First-principles data

With r2SCAN+rVV10, we obtain for Fr₂KPuBr₆ in Fm3̄m, no. 225 a VB1–VB2 splitting in the spin channel of the VBM of 0.23 eV and an energy distance to the opposite-spin VBM of 1.94 eV. With r2SCAN, we obtain for TiCu₂Zn in F4̄3m, no. 216 a dNN(Cu–Cu) of 2.57 angstrom, a Ti–Cu nearest-neighbor distance of 2.57 angstrom and a Ti–Zn nearest-neighbor distance of 2.57 angstrom. With r2SCAN, we obtain for RbNa₂PO₄ in I4̄2m, no. 121 a P–O nearest-neighbor distance of 1.55 angstrom, a Na–O nearest-neighbor distance of 2.32 angstrom and a Rb–O nearest-neighbor distance of 2.86 angstrom. With r2SCAN+rVV10, we obtain for Ba2SnSbSe5 in Cmc21 a main component Vzz of the EFG tensor at Sn of -8.63 ×10²¹ V/m², an asymmetry parameter of the electric field gradient at Sn of 0.90, a main component Vzz of the EFG tensor at Sb of 15.2 ×10²¹ V/m², an asymmetry parameter of the electric field gradient at Sb of 0.78, a Sb quadrupolar coupling magnitude of 199 MHz and a highest nuclear quadrupole resonance frequency of antimony of 54.6 MHz.